| Crystal | Space group | Method | Result | measured |
|---|---|---|---|---|
| W₃NbS₇Se | P3m1, No. 156 | PBE+D3(BJ) | crystal density 7.298 g/cm3; average distance from each atom to its closest neighbor 2.432 Å; cell length a 3.204 Å; c-axis lattice parameter 24.26 Å; Nb-site bond length averaged over the 6 nearest neighbours 2.445 Å | - |
| rock-salt InP | Fm3̄m, No. 225 | DFT (PBEsol) | crystal density 5.945 g/cm3; average distance from each atom to its closest neighbor 2.731 Å; cell length a 5.461 Å; P-site bond length averaged over the 6 nearest neighbours 2.731 Å | InP (F-43m): density 4.79 g/cm³ (theoretical density) |
| GeBiGaS₄ | R3m, No. 160 | rev-vdW-DF2 | crystal density 5.208 g/cm3; average distance from each atom to its closest neighbor 2.563 Å; cell length a 3.769 Å; c-axis lattice parameter 37.28 Å; Ga-site bond length averaged over the 6 nearest neighbours 2.558 Å | - |
| Ca₃PBi | P6̄m2, No. 187 | DFT (PBE) | crystal density 3.252 g/cm3; average distance from each atom to its closest neighbor 2.903 Å; cell length a 4.853 Å; c-axis lattice parameter 9.018 Å; average Ca-site bond length (first coordination sphere) 2.810 Å | - |
| Ga₃Sb₂P₅ | R3m, No. 160 | DFT (PBE) | crystal density 4.514 g/cm3; average distance from each atom to its closest neighbor 2.454 Å; cell length a 3.933 Å; c-axis lattice parameter 50.06 Å; Sb-site bond length averaged over the 4 nearest neighbours 2.763 Å | - |
| SbF₄I | P4/nmm, No. 129 | PBE+D3(BJ) | crystal density 4.563 g/cm3; average distance from each atom to its closest neighbor 2.138 Å; cell length a 6.615 Å; c-axis lattice parameter 5.400 Å; Sb-site bond length averaged over the 4 nearest neighbours 1.902 Å | - |
| Pb3Ge2Si | P3m1 | DFT (PBE) | crystal density 6.738 g/cm3; average distance from each atom to its closest neighbor 2.755 Å; cell length a 4.518 Å; c-axis lattice parameter 11.08 Å; Pb-site bond length averaged over the 4 nearest neighbours 2.768 Å | - |
| InTe | C2/m, No. 12 | PBE+D3(BJ) | crystal density 6.609 g/cm3; average distance from each atom to its closest neighbor 2.878 Å; cell length a 12.38 Å; length of lattice vector b 4.454 Å; c-axis lattice parameter 4.705 Å; ∠(a, c) of the conventional cell 110.1 deg | InTe (I4/mcm): density 6.29 g/cm³ (298 K) |
| CoCuAl | I4mm, No. 107 | DFT (PBEsol) | crystal density 7.174 g/cm3; average distance from each atom to its closest neighbor 2.430 Å; cell length a 2.837 Å; c-axis lattice parameter 8.595 Å; Co-site bond length averaged over the 14 nearest neighbours 2.621 Å | - |
| ScGaAl₄N₆ | Cm, No. 8 | DFT (PBEsol) | crystal density 3.795 g/cm3; average distance from each atom to its closest neighbor 1.908 Å; cell length a 11.58 Å; length of lattice vector b 3.186 Å; c-axis lattice parameter 7.485 Å; ∠(a, c) of the conventional cell 103.6 deg | - |
| Bi-V | - | DFT (PBE) | crystal density 10.94 g/cm3; average distance from each atom to its closest neighbor 3.454 Å; cell length a 3.988 Å; minimum distance from Bi to any other atom 3.454 Å | Bi (R-3m): density 9747 kg/m³, or 9.747 g/cm³ (293 K) |
| Sc₂V₂IrCu | P4/mmm, No. 123 | DFT (PBEsol) | crystal density 7.933 g/cm3; average distance from each atom to its closest neighbor 2.701 Å; cell length a 2.993 Å; c-axis lattice parameter 10.46 Å; Ir-site bond length averaged over the 8 nearest neighbours 2.611 Å | - |